Calculated properties

compound  case  theory  remark  result
Zn adatom on Ir(111)  -  optB88-vdW//rev-vdW-DF2  the same calculation in rev-vdW-DF2 missed its lab check  ΔE_ads (negative for stable adsorption) -1.68 eV; ΔE_form vs. Zn(s) -0.62 eV
CH3 adsorbate on Mo5Si3(110), Si-terminated  -  rev-vdW-DF2  this method missed its lab check  ΔE_ads (negative for stable adsorption) -2.36 eV; formation energy referenced to gas-phase CH4 and H2 0.10 eV
atomic H adsorbed on bare Si0.5Ge0.5(100), with buckled dimers (p(2×2))  coverage 0.82 per nm²  r²SCAN+rVV10  this method missed its lab check; one random arrangement of the alloy  binding energy to the surface (negative if bound) -3.10 eV; E_ad referenced to 0.5 H2 -0.77 eV
1,2,4-triazole adsorbed on amorphous HfO2 with 6.7 OH per nm²  coverage 0.84 per nm², intact  rev-vdW-DF2//r²SCAN+rVV10  not checked against measurements; one small patch, and a learned potential made the glass  binding energy to the surface (negative if bound) -1.31 eV
HF on AlN(0001) where there are three F to every four outermost Al atoms  coverage 1.00 per nm², intact  r²SCAN+rVV10  not checked against measurements; partly dissociated, with a bond stretched by over 18%; the slab has an unscreened polarization field; a bond of the surface opens  binding energy to the surface (negative if bound) -1.70 eV
atomic Cl adsorbed on fluorinated β-Ga2O3(010), with 2.9 terminal F and 8.7 bridging F per nm²  coverage 0.73 per nm²  r²SCAN+rVV10  not checked against measurements; the surface is metastable, as it has a lower form  binding energy to the surface (negative if bound) -0.97 eV; E_ad referenced to 0.5 Cl2 0.34 eV
atomic N adsorbed on TiN(111), with a full layer of O in the places of the next N  coverage 1.08 per nm²  r²SCAN+rVV10  not checked against measurements; an idealized termination; a bond of the surface opens  binding energy to the surface (negative if bound) -1.86 eV; E_ad referenced to 0.5 N2 2.94 eV
MoO2Cl2 adsorbed on bare Rh(111)  coverage 1.01 per nm², intact  vdW-DF2  the same calculation in r2SCAN+rVV10 missed its lab check; at best metastable, as a reacted form is lower in r2SCAN+rVV10  binding energy to the surface (negative if bound) -1.07 eV
SiH3F adsorbate on CoSi2(111), Si-terminated  -  optB88-vdW//rev-vdW-DF2  the same calculation in rev-vdW-DF2 missed its lab check  ΔE_ads (negative for stable adsorption) -0.30 eV; energy of formation from HF(g), SiH4(g) and H2(g) -1.47 eV
SiH2(NEt2)2 adsorbed on α-cristobalite SiO2(101) with 2.4 OSiMe3 and 2.4 OH per nm²  coverage 0.61 per nm², intact  ωB97M-V//r²SCAN+rVV10  not checked against measurements; one of several forms of this termination  binding energy to the surface (negative if bound) -0.77 eV
NH2 on the bare (001) surface of TiSi2 in the C54 structure  coverage 0.64 per nm², intact  optB88-vdW  not checked against measurements; the thin slab distorts; the surface is metastable, as it has a lower form  binding energy to the surface (negative if bound) -3.70 eV
adsorption system of CF4 on hydroxylated TiO2(001) (anatase), 4.7 terminal OH nm^-2  coverage 0.78 per nm², intact  r²SCAN+rVV10  not checked against measurements; the real surface's reconstruction is left out  binding energy to the surface (negative if bound) -0.28 eV
H2S on β-Si3N4(0001) (6.0 Cl/nm², 6.0 NH/nm²)  coverage 0.67 per nm², intact  ωB97M-V//r²SCAN+rVV10  not checked against measurements  binding energy to the surface (negative if bound) -0.17 eV
GaMe3 adsorbed on Ge(100)-(2×1), with one H on each dimer atom  coverage 0.78 per nm², intact  HSE06-D3//r²SCAN+rVV10  not checked against measurements; at best metastable, as a reacted form is lower in r2SCAN+rVV10  binding energy to the surface (negative if bound) -0.64 eV
AlCl3 on hydroxylated bixbyite In2O3(111) with 3.4 bridging OH per nm²  coverage 0.56 per nm², intact  rev-vdW-DF2//r²SCAN+rVV10  not checked against measurements; counts from the monomer, though the vapour can be largely dimers; at best metastable, as a reacted form is lower in r2SCAN+rVV10  binding energy to the surface (negative if bound) -2.82 eV
F adatom on W(110)  -  optB88-vdW//rev-vdW-DF2  the same calculation in rev-vdW-DF2 missed its lab check  ΔE_ads (negative for stable adsorption) -5.06 eV; formation energy referenced to gas-phase HF and H2 -1.27 eV
adsorbed MoF6 on 4H-SiC(0001):OH with every surface Si site bearing one OH  coverage 1.02 per nm², intact  RPBE-D3//r²SCAN+rVV10  not checked against measurements; the gap nearly closes, so it's sensitive to the cell and method; an idealized termination  binding energy to the surface (negative if bound) -0.30 eV
SiH3(NMe2) adsorbed on bare Si(100), with buckled dimers (p(2×2))  coverage 0.85 per nm², intact  CCSD(T)-corrected RPA+rSE//r²SCAN+rVV10  not checked against measurements; at best metastable, as a reacted form is lower in r2SCAN+rVV10  binding energy to the surface (negative if bound) -1.82 eV
Zr(NMe2)4 adsorbed on fluorinated monoclinic ZrO2(-111), with 18.0 F per nm²  coverage 0.75 per nm², intact  ωB97M-V//r²SCAN+rVV10  not checked against measurements; the surface is metastable, as it has a lower form; a bond of the surface opens  binding energy to the surface (negative if bound) -2.81 eV
Mo(111) with adsorbed Al(CH3)Br2  -  rev-vdW-DF2  this method missed its lab check  ΔE_ads (negative for stable adsorption) -3.72 eV; formation energy referenced to solid Al and gas-phase HBr, CH4 and H2 -5.24 eV
(1,3-cyclohexadiene)(methylcyclopentadienyl)iridium adsorbed on bare Cu(111)  coverage 0.67 per nm², intact  vdW-DF2  the same calculation in r2SCAN+rVV10 missed its lab check  binding energy to the surface (negative if bound) -0.56 eV
CO adsorbed on the O-precovered (12.1 nm⁻²), Si-terminated (112) surface of tetragonal MoSi2  1.24 nm² cell  rev-vdW-DF2  this method missed its lab check on clean surfaces; the surface itself rearranges; the layer has a lower arrangement that the search missed; may include a further rebuilding of the surface  ΔE_ads (negative for stable adsorption) -0.87 eV; ΔE_ads relative to the clean surface (positive = weaker adsorption) -0.11 eV
dicobalt hexacarbonyl tert-butylacetylene adsorbed on bare α-Al2O3(0001)  coverage 0.73 per nm², intact  r²SCAN+rVV10  not checked against measurements; a bond of the surface opens  binding energy to the surface (negative if bound) -2.20 eV
CH3CHO on the Si-terminated IrSi(011) surface (axes b < a < c)  -  r²SCAN+rVV10//rev-vdW-DF2  the same calculation in rev-vdW-DF2 missed its lab check  ΔE_ads (negative for stable adsorption) -1.98 eV; energy of formation from CH4(g), H2O(g) and H2(g) 0.89 eV